Calculated properties

* gas-phase dissociative ionization e⁻ + AlH2(OtBu) → AlH2⁺ + OtBu + 2 e⁻: r2SCAN-D4//ωB97X-D3(BJ) (remark: not checked against measurements) thermochemical threshold energy at 0 K 12.02 eV
* Mn-doped polar orthorhombic Hf$_{0.5}$Zr$_{0.5}$O$_2$ (Pca2₁) with Mn on 3.12% of cation sites and charge-compensating vacancies on 1.56% of O sites, zero external stress, single Zr$_{16}$Hf$_{15}$MnO$_{63}$ SQS cell, concerted ferroelectric switching via tetragonal geometry: DFT-PBEsol (remark: the same calculation in r2SCAN+rVV10 missed its lab check; real films switch at far lower fields) intrinsic coercive field from the path's steepest slope (forward) 11.2 MV/cm, intrinsic coercive field from the path's steepest slope (backward) 10.0 MV/cm